First-principles data

The nearest metal to an H on metal at interstitial H (charge -1) in InGaZnO4 (amorphous, quench rate = 3 K/ps) was studied in HSE06 ΔSCF on r2SCAN geometries (remark: not checked against measurements; a learned potential made the glass; some sites include a lasting rearrangement of the glass; most sites probably have a lower form), where its scatter (1σ) of the core-level Ga 2p binding-energy shift (over 6 sites where that is Ga) equals 0.12 eV.